First-principles data

GGA-PBEsol predicts that the (110) surface of Ga [Cmcm] (15.7 Å film) has an average distance from each atom to its closest neighbor of 2.681 Å, a vertical distance between the film's topmost and bottommost nuclei of 12.72 Å and a minimum nearest-neighbour distance of 2.649 Å.
HSE predicts that Ag replacing Mn in MnAl₁₂ [#204] (substituted fraction x = 1/4) has an average DOS within approximately ±0.4 eV of the Fermi level of 0.263 states/eV per atom.
r²SCAN gives a thin (110)-oriented layer of Ti₅In₄ (about 7 Å thick, with lead in place of the outermost indium) an average DOS within approximately ±0.2 eV of the Fermi level of 0.922 states/eV per atom.
rMS-RPBEl predicts that the (101̄0) Hf₆PtTe₂ surface [#189] (film thickness 13.2 Å) has a vacuum work function of 3.68 eV.
optB88-vdW gives Zr6AlGaP [P-6] an average DOS within approximately ±0.4 eV of the Fermi level of 0.976 states/eV per atom.
PET-OMat-S (machine-learned potential) predicts that As replacing Se (next to 3 Hf) in Hf₂ZrS₄Se₂ [#156] (substituted fraction x = 1/8) (remark: doubtful: it includes the strain energy of another functional's geometry) has a substitutional energy of 2.16 eV.
HSE06+D3(BJ) predicts that Te replacing Se (site 7 of 8) in ordered Hf₀.₂₅Zr₀.₅Ti₀.₂₅Se₂ [#156] (substituted fraction x = 1/32) has a calculated max. energy gap near E_F of 0.316 eV and a calculated energy gap between occupied and unoccupied states of 0.316 eV.
HSE gives the (101) AgTlI₂ surface [#140] (film thickness 11.1 Å) a calculated lowest direct bandgap of 2.965 eV.